Calculated properties

## TaOs2Al [Fm-3m], (110) surface, 4.4 Å film
PBE results
work function: 4.63 eV

## (100) Co4NiPt2 surface [C2/m, no. 12], 4.2 Å film
PBEsol results
work function: 4.95 eV

## (11-20) CHfNTi surface [R3m, no. 160], 6.3 Å film
r²SCAN+SOC results
work function: 3.33 eV

## (11-20) rhombohedral B2Mo surface, 4.5 Å film
LDA results
work function: 5.33 eV